{"compound": "the reaction CoH(PF2)(PF3)2* → Co(PF2)(PF3)2* + H* on Al/Co-terminated CoAl(110)", "method": "rev-vdW-DF2", "d(Co–H) at the transition state for the bond being cleaved [angstrom]": 2.13, "absolute value of the transition-state imaginary frequency, frozen slab [cm⁻¹]": 590, "transition-state net Bader charge of the adsorbate [e]": -1.47, "ZPE difference between transition state and initial state [eV]": -0.05}
{"compound": "CoH* dissociation to Co* and H* on the Si-terminated CoSi2(111) surface", "method": "rev-vdW-DF2", "d(Co–H) at the transition state for the bond being cleaved [angstrom]": 2.29, "absolute value of the transition-state imaginary frequency, frozen slab [cm⁻¹]": 574, "transition-state net Bader charge of the adsorbate [e]": -0.42, "ZPE difference between transition state and initial state [eV]": -0.03}